- a free-standing (011) film of 8 cation layers cut from polar orthorhombic (Pca21) ZrO2, polar axis c, with 1 × (OH⁻ added on the positive face and H⁺ added on the negative face) per 38 Å² cell: r2SCAN+rVV10 (remark: not checked against measurements) average Bader charge per cation in cation layer 7 from the P+ surface 2.69 e, average Bader charge per cation in cation layer 8 from the P+ surface 2.62 e
- vacuum-separated Hf0.5Zr0.5O2 (001) slab containing 8 cation planes and constructed from the non-centrosymmetric orthorhombic structure (space group Pca2_1), polar axis along c, alternating Hf/Zr layers, uptake of 2 H2O per 26 Å² on each face, face polarity labels taken from the as-cut slab: r2SCAN+rVV10 (remark: not checked against measurements; the film left that phase as it relaxed, and what it became depends on the search) average Bader charge per cation in cation layer 7 from the P+ surface 2.67 e, average Bader charge per cation in cation layer 8 from the P+ surface 2.69 e